DFT results

compound  space group  system  theory  remark  result
polar orthorhombic (Pca21) Hf0.5Zr0.5O2 with Ga on 3.12% of the cation sites and F on 1.56% of the anion sites  -  stress-free, one quasi-random Zr16Hf15GaO63F cell, uniform polarization reversal with the polar and spacer layers swapping roles  r²SCAN  not checked against measurements  energy of the reversed state relative to the start, with the dopants left in place 14.9 meV per formula unit; spontaneous polarization (half the charge switched along c) 48.7 μC/cm²
single gas-phase pair of neutral Al and Co atoms  -  most stable electronic state found, E = 0 for the dissociated atoms  scalar-relativistic LDA  not checked against measurements  interaction energy (0.45 Å apart) 943.6 eV; interaction energy (0.5 Å apart) 693.4 eV; interaction energy (0.6 Å apart) 398.6 eV; interaction energy (0.7 Å apart) 241.5 eV; interaction energy (0.8 Å apart) 144.2 eV; interaction energy (0.9 Å apart) 84.79 eV
gas-phase reaction W(CO)5(py) → W(CO)5 + pyridine  -  py: pyridine  a collision-limit estimate on ωB97M(2)//PBE0-D3(BJ)  not checked against measurements  log10 of an upper bound on the high-pressure rate constant in s⁻¹ (200 °C) 0.2; log10 of an upper bound on the high-pressure rate constant in s⁻¹ (300 °C) 3.5; log10 of an upper bound on the high-pressure rate constant in s⁻¹ (400 °C) 5.8
Sc adlayer on the mixed Al/Sc-terminated Al₃Sc(111) surface  -  surface cell area 1.16 nm²  rev-vdW-DF2  at best metastable in rev-vdW-DF2; lies above a mixture of thinner and denser layers in rev-vdW-DF2; the program warned about an electronic state  work function (12.1 per nm²) 3.83 eV
the reaction SiF3I* → SiF3* + I* on Si-terminated MnP-type RhSi(011) (axes b < a < c)  -  -  RPBE//rev-vdW-DF2  not checked against measurements  reaction energy (each species adsorbed separately) -0.92 eV
bare C54-TiSi2(001)  -  reaction MoO2Cl2 → MoO2Cl* + Cl* at a full inhibitor layer of butanal (bound by butanal → C4H7O* + H*; 3.8 per nm²), less one molecule per cell,, 1.57 nm² cell  optB88-vdW//r2SCAN+rVV10  not checked against measurements; other bonds change too; the inhibitors move aside, over an unknown barrier; the slab has a lower form  reaction energy (from the separated reactants to the adsorbed products) -3.79 eV
an O vacancy with added F near the interface of amorphous SiO2 on amorphous InGaZnO4 (model 2)  -  5.7 Å into the amorphous SiO2 from interface 2  TASK  one site in one model; shallow levels aren't counted  stable charge across the gap of amorphous InGaZnO4 1 e
NH₂/NH-terminated amorphous Si₃N₄ (4.3 NH₂/nm², 4.3 NH/nm²)  -  reaction [C4H11N]* + MoCl5 → [C4H11N]·MoCl5 at a full inhibitor layer of butylamine (bound by BuNH2 → C4H11N*; 1.7 per nm²), supercell area 1.16 nm², p_gas = 10 Pa  transition-state theory on HSE06-D3(BJ)//r2SCAN+rVV10  not checked against measurements; an unconfirmed saddle; its edge-sharing tetrahedra may be unusually reactive; its electronic state is in doubt; one patch of a glass that a learned potential made; the slab has a lower form; with estimated vibrations  log10 of the rate constant of the reaction from the adsorbed state in s⁻¹ (400 °C) -1.2
one Pt atom on free-standing monolayer 1H-MoSe2 with two neighbouring empty Se columns  -  -  rev-vdW-DF2 on r2SCAN+rVV10 geometries  the same calculation in r2SCAN+rVV10 missed its lab check  binding energy (at its deepest site, against the free atom, positive if bound) 5.54 eV; energy relative to the free atom (at the transition state for passing through) -5.40 eV; energy relative to an adatom on the pristine sheet (at its deepest site) -2.59 eV; energy relative to an adatom on the pristine sheet (at the transition state for passing through) -2.45 eV
Cu self-diffusion along the coincidence interface of Cu(111) with N-terminated TiN(111)  -  4:3 coincidence cell, rotation angle 30°, TiN strained by -2.4% and -2.4%  GGA-PBEsol  the same calculation in r2SCAN missed its lab check; an idealized interface; may depend on the cell's width  activation energy including any defect formation (along [-101]) 1.02 eV; activation energy including any defect formation (along [1-21]) 1.02 eV; activation energy in the easiest direction minus the bulk's -1.05 eV
clean Si(100)-p(2×2) surface with asymmetric dimers  -  O atom (bonded to C, and to Si of the surface) of intact adsorbed EtCOOH, surface concentration Γ = 0.85 nm⁻²  HSE06 ΔSCF on r2SCAN+rVV10 geometries  not checked against measurements  core-level O 1s binding-energy shift (relative to O bonded to C in gaseous EtCOOH) -2.02 eV
alpha-cristobalite SiO₂ (101) surface, single silanol coverage 4.9 /nm²  -  reaction In-O-H* + Hf(NMe2)4 → In-O-Hf(NMe2)3* + HNMe2 (next cycle's ligand exchange; following O-H* + InMe3 → O-InMe2* + CH4 and then O-InMe2* + H2O → O-InMe(OH)* + CH4 and then O-InMe(OH)* + H2O → O-In(OH)2* + CH4; the grafted In is bonded to one O and one OH of the surface), 1.63 nm² surface cell  rev-vdW-DF2//r2SCAN+rVV10  not checked against measurements  adsorption energy before reaction (negative if bound) -1.98 eV; reaction energy (from the separated reactants to the separated products) -1.26 eV; reaction energy (from the separated reactants to the separated products, at the best site found) -1.54 eV; reaction energy (from the separated reactants to the adsorbed products, before desorption) -2.59 eV; desorption energy of the gaseous product 1.34 eV
InGaZnO4  P2/m  interstitial F next to interstitial F, Ga and Zn ordered in rows, charge -1, spin 1/2, about Cs symmetry, nucleus: Zn with 6 O at 2.00 to 2.29 Å, 2.24 Å from the atom with the most spin  DD-PBE0 on HSE06 geometries  this charge is never the stable one; the sign means little, as η is near 1  quadrupole coupling eQVzz/h of ⁶⁷Zn -7.58 MHz
aqueous cleavage of the Ge-Ge bond of Ge(OGeH3)3-GeH3 (a cluster model of germanium under its native oxide) by water  -  associative reaction in pure water with 3 more waters included explicitly  LC-ωPBE-D3(BJ)/SMD//B3LYP-D4  this method missed its lab check; the change with temperature is unreliable; ωB97M-V's barriers for Ge and SiGe are far above those from measured etch rates  log10 of the Eyring rate per bond in s⁻¹ (80 °C, in pure water) -13.5; log10 of the Eyring rate per bond in s⁻¹ (160 °C, in pure water) -10.4
the gas-phase dissociation SeI3 → SeI2 + I  -  -  r2SCAN-D4//ωB97X-D3(BJ)  not checked against measurements  bond dissociation energy at 0 K 0.71 eV
SiO₂ on polar GaN surfaces  -  Ga atom (bonded to 1 H at 1.88 Å and 4 N at 1.97 to 2.00 Å; bonded to the added H; 4.0 Å into the GaN from the interface at the N face (000-1) of GaN) at interstitial H (charge -1; 4.6 Å into the GaN from the interface at the N face (000-1) of GaN) in a stack  HSE06 ΔSCF  atoms' shifts narrowly missed their lab check; one small model of the interface  core-level Ga 2p binding-energy shift (relative to the mean line inside the GaN without the defect) -0.60 eV